Within r²SCAN+rVV10, the reaction Si-O + NH3 → Si-NH2 + H-O of one molecule with one Si-O bond in amorphous Si2N2O (at one 1.63 Å bond picked for a low transition state, with the attacked Si bonded to 3 O and 1 N, and the leaving O to 2 Si at an angle of 120° to the bond, before the molecule comes) (remark: a learned potential made the glass) is found to have an attacked-Si Bader charge of 3.19 e and an AIM charge on the departing oxygen atom of -1.62 e.